Computed values

Task: estimate the HSE06 hybrid DFT result for monoclinic YLa3O8 (space group Cm).
Answer: density 5.954 g/cm³, mean distance to the nearest neighbour 2.018 Å, lattice constant a 7.340 Å, lattice constant b 8.570 Å, lattice constant c 5.913 Å and β of the conventional cell 108.2 °

Task: estimate the HSE06+D3(BJ) result for VO2 (space group P63/mmc) (remark: without LO-TO splitting).
Answer: top optical phonon 792 cm-1
In experiments on VO2 (low-temperature phase, P21/c), the highest zone-centre phonon is 710 cm⁻¹ (infrared-active, E perpendicular to a_m, infrared spectroscopy).

Q: What does r2SCAN meta-GGA give for Si3C (space group P-4m2) (-0.8% biaxial strain in the (001) plane) (remark: doubtful)?
A: The resistivity from phonons at 300 K (in the basal plane) is 50.22 μΩ cm, the resistivity from phonons at 300 K (along c) is 86.89 μΩ cm, the electron-phonon coupling constant λ is 0.151 and the electrons' mean free path at 300 K is 15.31 nm.

Q: What does HISS give for monoclinic PtSeSO8 (space group Cm) ((010) biaxial strain, ε = -1.6%)?
A: The theoretical smallest direct gap is 4.704 eV.

Q: What does r2SCAN meta-GGA give for rhombohedral AuCs2Cl (space group R-3m) (remark: without LO-TO splitting)?
A: The top optical phonon is 112 cm-1.

Task: estimate the DFT (PBEsol) result for monoclinic NbTaSnSO5 (space group Cm).
Answer: energy of formation -2.1 eV/atom

Task: estimate the DFT (PBEsol) result for tetragonal CrRb2H5 (space group P4/mmm) (remark: not the ground state).
Answer: bulk modulus 21 GPa

Q: What does r2SCAN meta-GGA give for monoclinic PbGe2Te3 (space group Cm) (ε_biax = +2% in the (001) plane, all other strains zero) (remark: without LO-TO splitting)?
A: The top optical phonon is 157 cm-1.

Task: estimate the PBEsol+DMFT result for orthorhombic Ru4Sr2Si2AsP (space group Amm2) (ε_[010] = -1%, uniaxial).
Answer: largest lasting moment of a d shell in the paramagnet 0.061 μB, largest instantaneous moment of a d shell 1.411 μB and mass enhancement of the quasiparticles 1.098

Q: What does r2SCAN meta-GGA give for Ca2CdSO6 (space group R-3)?
A: The lowest optical phonon at the zone centre (negative if imaginary) is 133.7 cm⁻¹, the mean electronic relative permittivity is 3.924, the long-wavelength refractive index (mean over directions) is 1.981 and the birefringence (extraordinary less ordinary index) is -0.043.

Q: What does SevenNet-0 (machine-learned potential) give for rhombohedral CsGeF3 (space group R3c)?
A: The lowest optical phonon at the zone centre (negative if imaginary) is 43.27 cm⁻¹.

Task: estimate the r2SCAN meta-GGA result for tetragonal RhLaGe3 (space group I4mm) (using the LaCoGe3 cell parameters).
Answer: lowest optical phonon at the zone centre (negative if imaginary) 113.1 cm⁻¹

Q: What does PET-OMat-S+D3(BJ) (machine-learned potential) give for triclinic AlGa4As2N3 (space group P1)?
A: The longitudinal speed of sound in a polycrystal is 6.143 km/s, the transverse speed of sound in a polycrystal is 3.559 km/s and the elastic Debye temperature is 477.0 K.

Task: estimate the HISS+SOC result for tetragonal ZnPbMg2Se4 (space group I-42m).
Answer: mean electron mass 0.88 m_e

Q: What does WC give for rhombohedral TlCdPSe (space group R3m)?
A: The volume is 28 Å³/atom.

Task: estimate the PET-OMAD-S (machine-learned potential) result for hexagonal Zr2CSi (space group P63/mmc) (remark: without LO-TO splitting).
Answer: top optical phonon 578 cm-1